* Fe4Co5Ge [C2/m], (001) surface: r²SCAN WF 4.41 eV
* CeCu2Ge2 [I4/mmm], (103) surface: r²SCAN WF 3.93 eV
* Hf2RuOs [Fm-3m], (331) surface: r²SCAN WF 4.11 eV
* LaPdIn4 [Cmcm], (010) surface: RPBE WF 3.85 eV
* molybdenum mononitride (MoN) [P6_3/mmc], (10-13) surface plane: GGA-PBEsol WF 4.03 eV [measured: MoN (phase not stated): work function 5.33 eV (capacitor top electrode material)]
* Th [Fm-3m], (311) surface: r2SCAN+rVV10 WF 3.40 eV [measured: Th (Fm-3m): work function 3.4 eV (value at 0 K)]
* TlPb4Se5 [I4/mmm], (001) surface: r2SCAN+rVV10 WF 4.71 eV
* W2Si (tungsten silicide) [Fddd], (131) surface plane: r²SCAN WF 4.33 eV
* La2SbO2 (101) [I4/mmm]: r²SCAN WF 3.66 eV
* TaGeSi (11-20) [P3_212]: r²SCAN WF 4.29 eV
* C14 zirconium dialuminide (10-12): r²SCAN WF 3.73 eV
* BaAl4 intermetallic [I4/mmm], (112) surface plane: GGA-PBEsol WF 3.64 eV
* Sc3Hf2Sb3 (scandium hafnium antimonide) [P6_3/mcm], (10-10) surface plane: r²SCAN WF 3.38 eV
* Sc2CoGe2 (scandium cobalt germanide) [C2/m], (20-1) surface plane: r²SCAN WF 3.32 eV
* L10 GaTi (101) [P4/mmm]: r²SCAN WF 4.36 eV
* Li2CuSn [Fm-3m], (221) surface: r²SCAN WF 3.44 eV